First-principles data

| formula | symmetry | case | method | remark | result |
|---|---|---|---|---|---|
| initially bare amorphous Al2O3, after adsorbing 2.7 HF per nm² | - | reaction HF(g) → HF(surface, split or whole), 1.11 nm² cell | RPBE//r²SCAN+rVV10 | not checked against measurements; a rebuilt layer, which a real surface needn't reach; one patch of a glass that a learned potential made | cumulative average reaction energy up to this coverage, starting from zero -1.85 eV; mean energy change of the reaction on going from 0.9 nm⁻² to this coverage -1.62 eV |
| GaAl7N8 | Cm | Ni on Al's site, an ordered alloy, on the 2a site with 4 N neighbours at a mean 1.90 Å | r²SCAN with HSE06 band edges | such peaks were too low in GaN; this method missed its lab check on levels | luminescence band maximum for radiative capture of an electron by the defect with charge 0 2.09 eV |
| amorphous InGaZnO4 (a-InGaZnO4) | - | In atom (neighbours O at 2.08, 2.12, 2.21 and 2.23 Å; nearest metal Zn at 2.84 Å; 1.8 Å from the defect) with the most spin in its sphere at an O vacancy (charge +1; the missing O was bonded to 3 In and 1 Zn; nearest metals In at 1.8 Å, Zn at 1.9 Å, In at 2.5 Å, In at 2.6 Å and Ga at 3.5 Å) | LAK on r²SCAN geometries | a learned potential made the glass; this form is never the stable one in HSE06 | site-projected s spin magnetisation (PAW sphere) 0.106 electrons; α minus β p-electron population in the atom's PAW sphere 0.104 electrons; d component of the site-projected spin magnetisation (PAW sphere) 0.005 electrons |
| monoclinic HfO2 | P21/c | Cr on Hf's site, charge -2, spin 2, about C1 symmetry, nucleus: Cr with 4 O at 1.98 to 2.13 Å, part of the defect and with the most spin | DD-PBE0 on HSE06 geometries | transition-metal guests' couplings missed their lab check; the orbital term is left out, and may be large | isotropic ⁵³Cr hyperfine coupling constant 17.3 MHz; ⁵³Cr dipolar hyperfine coupling A_dip (A∥ = A_iso + 2A_dip) -5.24 MHz |
| silicon (Si) | Fd-3m | knocked-on silicon atom, PKA bonded to 4 Si, 144-atom supercell, T = 0 K, recoil about 3° off [-2-1-1] and 59° from the direction to a bonded neighbor, impact parameter 0.8 Å with the Si atom 4.4 Å ahead, single trajectory at a PKA energy of 11.9 eV | r²SCAN molecular dynamics | - | elapsed time t at peak PE 106.5 fs; PKA displacement at the potential energy maximum 3.75 Å; shortest Si-Si interatomic distance in the supercell during the trajectory 2.08 Å |
| non-crystalline AlOF | - | reaction Al(hfac)* + 2 F* → Al vacancy + AlF2(hfac)(g) at a top Al atom (originally bonded to 4 F and 2 O), on a reconstructed surface, cell area 1.39 nm² | ωB97M-V//r²SCAN+rVV10 | not checked against measurements; a state may be metastable; one site of one small amorphous model | energy required for desorption of the etch product 4.89 eV |
| substitutional N at a top-layer Al site of the Al-terminated θ-CuAl2(001) surface | - | optimized geometry has N off its nominal site | rev-vdW-DF2 | this method missed its lab check on pure metals | ΔE for host + NH3(g) → host with N in place of one Al + 3/2 H2(g) + Al(s) 0.42 eV |
| amorphous In-Ga-Zn oxide (In:Ga:Zn = 1:3:6) | - | Zn atom (bonded to 4 O; 3.39 Å from the defect) at an O vacancy (charge 0; the missing O was bonded to 2 Ga and 2 Zn; nearest metals Ga at 1.4 Å, Ga at 1.6 Å, Zn at 2.1 Å, Zn at 2.5 Å and Zn at 3.3 Å) | r2SCAN meta-GGA | such values missed their lab check; a learned potential made the glass | ⁶⁷Zn NQCC (C_Q) 24.7 MHz; EFG asymmetry parameter η 0.85 |
| molybdenum phosphide (MoP) | P-6m2 | aluminum in an interstitial position (Al_i) | optB86b-vdW on r²SCAN geometries | not checked against measurements | heat of solution of Al from bulk aluminum 4.59 eV |
| Pca2₁ ZrO2 with La on 6.25% and Nb on 6.25% of the cation sites | - | biaxially strained (-2%) (001) film, one Zr28La2Nb2O64 special quasi-random supercell, monodomain state, direction 1 the long axis and direction 3 the polar axis, with P measured from fluorite | r2SCAN meta-GGA | not checked against measurements | elastic modulus C44 82 GPa; elastic modulus C55 85 GPa; elastic modulus C66 129 GPa |
| α-cristobalite SiO2(101) slab with single (Q3) silanols at a coverage of 4.9 nm⁻² | - | C atom (in a molecule with no bond to the surface; bonded to 3 H and N; one of 6 alike) of intact adsorbed HfCp(NMe2)3, θ = 0.61 nm⁻² | r²SCAN ΔSCF on r²SCAN+rVV10 geometries | not checked against measurements | binding-energy shift of the C 1s photoelectron line from that of C with 3 H and one N as bonded neighbours in the gaseous HfCp(NMe2)3 precursor 0.63 eV; initial-state C 1s CLS (ref.: C bonded to 3 H and N in gas-phase HfCp(NMe2)3) 1.02 eV; final-state component of the C 1s CLS vs C bonded to 3 H and N in HfCp(NMe2)3(g) -0.39 eV |
| Zr2Ni2Sn | P4/mbm | r2SCAN-relaxed structure | r²SCAN + Boltzmann transport with a constant mean free path | this method missed its lab check; the mean Hall coefficient's sign depends on the scattering that is assumed; so anisotropic that a polycrystal's value can lie far from the mean | low-field ordinary Hall constant at 295 K for a field applied along the a direction (positive if hole-like) 0.710 ×10⁻¹⁰ m³/C; ordinary weak-field Hall coefficient at 295 K with the field along the c axis (negative for electron-like carriers) 4.57 ×10⁻¹⁰ m³/C; directionally averaged low-field Hall coefficient R0 at T = 295 K 2.00 ×10⁻¹⁰ m³/C |